Computed values

HSE06 predicts that the (100) face of tetragonal FeCo8 in I4/mmm, No. 139 (11.1 Å slab) (remark: doubtful: the run may have ended in a false, metastable or unconverged electronic or spin state) has a DOS within ~0.2 eV of EF of 0.261 states/eV per atom, a spin polarisation of the electronic states near the Fermi level of -16.76 % and a largest on-site spin moment of 3.291 μB.

HSE06 predicts that cubic Li2PtAl in F-43m, No. 216 has a DOS within ~0.2 eV of EF of 0.297 states/eV per atom and an avg. Fermi velocity vF of 10.01 10⁵ m/s.

r2SCAN gives the (100) face of tetragonal Sr2Ca2Mg in I4/mmm, No. 139 (8.3 Å slab) a DOS within ~0.2 eV of EF of 1.326 states/eV per atom.

PBEsol predicts that the (100) face of tetragonal CaRu2GeAs in I4mm, No. 107 (4.2 Å slab) has a DOS within ~0.2 eV of EF of 1.022 states/eV per atom.

HSE06 gives the (110) face of orthorhombic WPd4Au in Pmmm, No. 47 (4.5 Å slab) (remark: doubtful: the average over energy may be far from the value at the Fermi level itself, and can even change the other way) a DOS within ~0.2 eV of EF of 0.366 states/eV per atom.

SOGGA gives the (010) face of monoclinic Sc6GeTe5 in C2/m, No. 12 (12.2 Å slab) a DOS within ~0.2 eV of EF of 0.737 states/eV per atom.

HSE06 predicts that the (010) face of orthorhombic NiSn2 in Pnma, No. 62 (8.0 Å slab) has a DOS within ~0.2 eV of EF of 0.422 states/eV per atom.

r2SCAN predicts that the (10-10) face of hexagonal Ru3Co in P6_3/mmc, No. 194 (4.6 Å slab) has a DOS within ~0.2 eV of EF of 1.520 states/eV per atom.

PBEsol gives the (10-11) face of rhombohedral RuPt in R-3m, No. 166 (9.3 Å slab) a DOS within ~0.2 eV of EF of 1.124 states/eV per atom.

r2SCAN gives the (100) surface of CaPdAuAg in I-4m2 (4.2 Å film) a DOS within ~0.2 eV of EF of 0.332 states/eV per atom.

PBEsol predicts that the (0001) face of rhombohedral AgIn12Bi6 in R-3, No. 148 (9.2 Å slab) has a DOS within ~0.2 eV of EF of 0.436 states/eV per atom.

r2SCAN gives the (101) surface of Mn2Al in I4/mmm (10.5 Å film) (remark: doubtful) a DOS within ~0.2 eV of EF of 1.084 states/eV per atom.

r2SCAN predicts that hexagonal SrLa2Cu6 in P6/mmm, No. 191 has a DOS within ~0.2 eV of EF of 0.624 states/eV per atom.

PBEsol predicts that V3W3N4 in P4mm has a DOS within ~0.2 eV of EF of 0.448 states/eV per atom, an arithmetic mean of the Voigt and Reuss shear moduli of 190.4 GPa, a Hill-averaged Young's modulus of 482.1 GPa, an elastic constant C11 of 576.1 GPa, an elastic constant C12 of 273.2 GPa and an elastic constant C13 of 195.2 GPa.

r2SCAN+SOC predicts that the (100) face of tetragonal MgY2Cu2 in P4/mbm, No. 127 (3.8 Å slab) (remark: doubtful) has a DOS within ~0.2 eV of EF of 0.748 states/eV per atom.

PBEsol predicts that the (100) face of inverse trirutile WV2O6 (9.3 Å slab) has a DOS within ~0.2 eV of EF of 0.410 states/eV per atom, a spin polarisation of the electronic states near the Fermi level of 76.92 % and a largest on-site spin moment of 1.183 μB.

PBEsol gives the (10-10) face of hexagonal Pd6Sb2P in P-62m, No. 189 (12.0 Å slab) a DOS within ~0.2 eV of EF of 0.462 states/eV per atom.

MS2 gives the (100) surface of CoGa3 in P42/mnm (6.2 Å film) a DOS within ~0.2 eV of EF of 0.635 states/eV per atom.

WC predicts that the (110) face of tetragonal LiPdH in P4/mmm, No. 123 (15.6 Å slab) has a DOS within ~0.2 eV of EF of 0.153 states/eV per atom.

LDA predicts that the (10-11) surface of Pd2AuBi4 in R-3m (3.9 Å film) has a DOS within ~0.2 eV of EF of 0.183 states/eV per atom.

r2SCAN predicts that the (001) face of monoclinic Ni2AuCu8 in C2/m, No. 12 (5.5 Å slab) has a DOS within ~0.2 eV of EF of 0.488 states/eV per atom.

r2SCAN predicts that a (100) slab of Fe2Pd8Ag (around 13 Å in thickness, indices relative to the ordered structure's axes, outermost Fe exchanged for Mn) has a DOS within ~0.2 eV of EF of 0.622 states/eV per atom, a spin polarisation of the electronic states near the Fermi level of -24.35 % and a largest on-site spin moment of 4.396 μB.

TASK gives Ta2Mo3 in P4/mmm a DOS within ~0.2 eV of EF of 0.505 states/eV per atom.

r2SCAN gives the (100) face of tetragonal HfRuPdGa in I-4m2, No. 119 (6.3 Å slab) a DOS within ~0.2 eV of EF of 0.708 states/eV per atom.

r2SCAN+D4 predicts that a nanosheet of stage-2 LiC12 (2L) has a DOS within ~0.2 eV of EF of 0.131 states/eV per atom.

LDA+U gives rhombohedral KPrS2 in R-3m, No. 166 a DOS within ~0.2 eV of EF of 1.328 states/eV per atom, an avg. Fermi velocity vF of 0.321 10⁵ m/s and a largest on-site spin moment of 0.012 μB.

rMS-RPBEl gives the (110) face of tetragonal Hf4ZrRh in P4/mmm, No. 123 (6.8 Å slab) a DOS within ~0.2 eV of EF of 1.196 states/eV per atom.

HSE06 gives monoclinic HfNbNiSi2 in C2/m, No. 12 a DOS within ~0.2 eV of EF of 0.338 states/eV per atom.

HSE06 predicts that the (10-10) face of hexagonal Sc3PdAl3Si2 in P-62m, No. 189 (17.1 Å slab) has a DOS within ~0.2 eV of EF of 0.278 states/eV per atom.

HSE06 gives orthorhombic TiB in Cmcm, No. 63 a DOS within ~0.2 eV of EF of 0.349 states/eV per atom and an avg. Fermi velocity vF of 5.530 10⁵ m/s.

PBEsol gives the (001) surface of Fe2Ir in C2/m (5.8 Å film) a DOS within ~0.2 eV of EF of 1.450 states/eV per atom, a spin polarisation of the electronic states near the Fermi level of 6.76 % and a largest on-site spin moment of 2.396 μB.

r2SCAN gives VCr in Imma a DOS within ~0.2 eV of EF of 0.761 states/eV per atom and an avg. Fermi velocity vF of 4.171 10⁵ m/s.